Simulation summary

cubic BAs (F-43m), Sb on B's site, neutral by HSE06 (partly with r²SCAN force constants) + T-matrix (remark: not checked against measurements; rough, as its electronic state depends on the k-points; rough, as an atom is too loosely held to be harmonic; the force constants are rough) => phonon-scattering resonance frequency f_res 1.2 THz
2H-aluminum nitride, Mo substitutional on Al (Mo_Al), q = +3 by r²SCAN + T-matrix (remark: not checked against measurements; the defect's scattering is probably a little low; a weak resonance can come from the cell's size) => phonon-scattering resonance frequency f_res 4.5 THz